Relaxed structures from a DFT study of interstitial P in Ga3AlAs4 (P-43m)

They can include metastable forms and reference structures, such as a clean host or a free molecule. Learned potentials proposed many of the starting structures, and made any amorphous part.

A periodic cell (Al6As24Ga18P, net moment 1 μB), relaxed in DD-RSH-CAM:
49
Lattice="-5.6712 -5.6712 5.6712 -5.6712 5.6712 5.6712 -5.6712 0 -11.3425" pbc="T T T"
As -7.06 1.386 -7.1
Ga -8.456 -2.652 -5.849
Al -5.653 -0.03 -5.676
Ga -8.476 2.813 -5.68
As -10.5 -3.485 -4.686
As -7.077 -1.422 -4.251
As -4.179 1.316 -4.287
As -9.908 1.395 -4.277
As -12.694 4.247 -4.297
Ga -2.77 -0.071 -2.876
Ga -11.336 2.789 -2.857
Ga -8.499 -0.004 -2.845
Ga -5.538 2.692 -2.815
Ga -11.444 -2.623 -2.657
As -4.229 -1.45 -1.459
As -12.77 1.394 -1.418
As -7.057 1.367 -1.419
As -9.892 -1.343 -1.329
As -9.945 4.129 -1.335
Ga -8.492 -2.865 0.003
Al -5.645 -0.062 -0.047
Ga -8.477 2.747 0.037
Al -11.375 0 0.072
P -14.871 0.377 1.058
As -4.212 1.392 1.278
As -7.076 -1.429 1.393
As -9.917 1.372 1.448
As -7.031 4.198 1.374
As -12.612 -1.59 1.463
Ga -2.775 0.06 2.702
Ga -5.628 2.732 2.736
Ga -5.663 -2.832 2.807
Ga -8.49 -0.039 2.835
Ga -11.33 2.799 2.82
Ga -14.001 -0.287 3.056
As -4.234 -1.288 4.094
As -4.245 4.136 4.146
As -7.047 -4.308 4.208
As -9.884 -1.454 4.246
As -7.056 1.389 4.218
As -12.723 1.391 4.275
Ga -8.424 -2.833 5.636
Al -5.649 -0.003 5.645
Ga -8.461 2.828 5.629
Al -5.593 5.579 5.573
Al -11.295 -0.026 5.661
As -9.927 1.45 7.047
As -7.136 -1.314 7.099
Ga -8.579 0.04 8.498

A periodic cell (Al6As24Ga18P, charge -3), relaxed in DD-RSH-CAM with forces of up to 0.11 eV/Å left:
49
Lattice="-5.6712 -5.6712 5.6712 -5.6712 5.6712 5.6712 -5.6712 0 -11.3425" pbc="T T T"
Ga -8.417 0.063 -8.518
As -7.113 1.562 -7.016
Al -5.684 0.036 -5.709
Ga -8.607 -2.788 -5.636
Ga -8.189 2.83 -5.163
As -7.116 -1.361 -4.272
As -4.102 1.262 -4.275
As -12.746 -1.224 -4.235
As -9.94 1.416 -4.195
As -10.163 -3.934 -4.143
Ga -2.648 -0.061 -2.861
Ga -11.431 2.869 -2.859
Ga -8.573 -0.036 -2.764
Ga -11.413 -2.544 -2.681
Ga -5.26 2.521 -2.55
As -7.154 -4.243 -1.527
As -4.229 -1.39 -1.522
As -12.88 1.461 -1.454
As -9.976 4.3 -1.503
As -7.077 1.337 -1.35
As -10.03 -1.251 -1.178
Al -16.707 -0.028 -0.069
Ga -8.644 2.812 -0.097
Ga -8.535 -2.834 -0.03
Al -5.653 -0.099 -0.023
Al -11.813 -0.095 0.176
P -14.453 -0.636 0.368
As -7.139 4.194 1.222
As -1.33 -1.316 1.305
As -4.147 1.313 1.257
As -10.069 1.358 1.331
As -7.117 -1.42 1.418
As -12.288 -1.656 1.999
Ga -5.683 2.74 2.489
Ga -14.269 0.013 2.628
Ga -5.659 -2.811 2.805
Ga -8.57 0.026 2.797
Ga -11.351 2.849 2.775
As -4.429 4.167 3.858
As -7.058 1.462 4.131
As -4.232 -1.343 4.19
As -6.942 -4.289 4.279
As -9.759 -1.425 4.398
Al -11.38 0.018 5.559
Al -5.639 0.081 5.6
Ga -8.443 2.926 5.57
Ga -8.294 -2.82 5.722
As -9.97 1.539 6.91
Ga -8.7 0.076 8.403

A periodic cell (Al6As24Ga18P, charge +3), relaxed in DD-RSH-CAM:
49
Lattice="-5.6712 -5.6712 5.6712 -5.6712 5.6712 5.6712 -5.6712 0 -11.3425" pbc="T T T"
As -7.061 1.364 -7.117
Ga -8.506 -2.681 -5.674
Al -5.661 0.009 -5.652
Ga -8.506 2.698 -5.674
As -9.923 -4.245 -4.26
As -7.051 -1.395 -4.232
As -9.942 1.358 -4.234
Ga -11.251 2.937 -2.928
Ga -11.422 -2.737 -2.755
Ga -8.479 -0.006 -2.827
Ga -2.839 -0.019 -2.827
Ga -5.563 2.729 -2.736
As -7.054 -4.229 -1.391
As -9.88 -1.435 -1.416
As -4.263 -1.405 -1.418
As -12.755 1.432 -1.419
As -7.1 1.41 -1.399
As -9.929 4.244 -1.368
Ga -8.48 -2.839 0.026
P -14.167 -0.01 -0.003
Al -11.223 0.013 0.001
Al -5.67 -0.009 -0.003
Al -0.117 0.009 -0.004
Ga -8.487 2.821 0.024
As -9.906 -4.264 1.403
As -12.748 -1.423 1.415
As -7.077 -1.404 1.413
As -1.465 -1.434 1.412
As -9.906 1.432 1.446
As -4.236 1.405 1.393
As -7.082 4.269 1.413
Ga -5.765 2.729 2.731
Ga -5.682 -2.83 2.818
Ga -8.497 -0.017 2.825
Ga -2.858 -0.004 2.826
Ga -11.325 2.84 2.844
Ga -14.166 0.013 2.973
As -7.1 -4.237 4.22
As -4.288 -1.394 4.228
As -9.924 -1.401 4.257
As -7.1 1.411 4.264
As -4.262 4.249 4.254
Ga -8.52 -2.852 5.644
Al -5.681 0.008 5.649
Ga -8.531 2.832 5.638
Al -11.342 -0.011 5.67
As -7.079 -1.43 7.041
As -9.954 1.441 7.056
Ga -8.517 0.014 8.369

A periodic cell (Al6As24Ga18P, charge -2, net moment 1 μB), relaxed in DD-RSH-CAM with forces of up to 0.18 eV/Å left:
49
Lattice="-5.6712 -5.6712 5.6712 -5.6712 5.6712 5.6712 -5.6712 0 -11.3425" pbc="T T T"
As -9.892 -1.422 -7.095
As -7.093 1.4 -7.067
Al -5.695 -0.047 -5.662
Ga -8.555 2.771 -5.652
Ga -8.473 -2.798 -5.612
Al -11.294 -0.049 -5.612
As -10.038 -4.242 -4.296
As -4.297 1.4 -4.26
As -10.039 1.484 -4.203
As -7.222 -1.117 -4.118
Ga -2.847 0.002 -2.868
Ga -11.369 -2.843 -2.809
Ga -5.757 -2.781 -2.842
Ga -5.703 2.761 -2.787
Ga -11.425 2.887 -2.752
Ga -8.584 0.224 -2.717
As -12.836 1.249 -1.637
As -9.891 4.334 -1.466
As -9.91 -1.414 -1.425
As -4.249 -1.412 -1.432
As -7.088 -4.228 -1.315
As -7.108 1.484 -1.255
Al -11.336 -0.041 -0.008
Al -5.685 -0.036 0.016
Ga -8.537 -2.83 0.053
Ga -8.618 2.881 0.072
P -12.331 1.707 1.004
As -12.733 -1.563 1.391
As -1.455 -1.411 1.398
As -4.286 1.399 1.419
As -7.096 4.235 1.444
As -7.022 -1.488 1.455
As -9.722 1.253 1.514
Ga -13.93 0.223 2.571
Ga -2.834 0.017 2.824
Ga -5.617 -2.898 2.854
Ga -8.353 -0.075 2.941
Ga -5.686 2.817 2.866
As -7.095 -4.294 4.231
As -4.251 4.242 4.245
As -9.941 -1.439 4.255
As -7.017 1.384 4.35
Ga -8.536 -2.898 5.63
Al -11.385 -0.043 5.671
Ga -8.521 2.816 5.661
Al -5.706 5.639 5.65
As -7.094 -1.511 7.016
As -9.974 1.375 7.01
Ga -8.568 -0.085 8.329

A periodic cell (Al6As24Ga18P, charge +2, net moment 1 μB), relaxed in DD-RSH-CAM:
49
Lattice="-5.6712 -5.6712 5.6712 -5.6712 5.6712 5.6712 -5.6712 0 -11.3425" pbc="T T T"
As -7.039 1.367 -7.134
Ga -8.462 -2.756 -5.716
Al -5.642 0.003 -5.659
Ga -8.488 2.666 -5.685
As -7.062 -1.392 -4.26
As -9.927 -4.152 -4.243
As -9.95 1.397 -4.239
Ga -5.643 -2.806 -2.853
Ga -8.496 -0.008 -2.853
Ga -11.322 2.882 -2.859
Ga -11.412 -2.72 -2.761
Ga -2.821 -0.002 -2.836
Ga -5.589 2.698 -2.719
As -7.025 -4.196 -1.381
As -9.896 -1.4 -1.4
As -4.253 -1.39 -1.429
As -12.733 1.449 -1.443
As -7.124 1.387 -1.387
As -9.916 4.264 -1.407
Ga -8.484 -2.812 0.02
Al -11.301 0.048 -0.026
Al -5.665 -0.004 -0.006
Al -0.093 0.031 -0.014
Ga -8.503 2.842 0.013
P -14.506 -0.386 0.301
As -9.9 -4.253 1.402
As -7.068 -1.397 1.416
As -9.919 1.428 1.421
As -4.226 1.412 1.384
As -7.073 4.269 1.406
As -12.665 -1.435 1.452
Ga -5.785 2.697 2.736
Ga -5.648 -2.812 2.809
Ga -8.51 -0.008 2.815
Ga -2.838 -0.012 2.803
Ga -14.146 0.052 2.983
As -7.081 -4.215 4.207
As -9.929 -1.41 4.243
As -4.25 -1.394 4.232
As -7.115 1.388 4.276
Ga -8.499 -2.83 5.644
Al -5.653 0.002 5.648
Ga -8.517 2.858 5.638
Al -11.323 -0.002 5.668
As -7.082 -1.399 7.047
As -9.929 1.443 7.048
As -7.087 4.253 7.063
Ga -8.469 0.069 8.42
As -9.943 -1.427 9.804
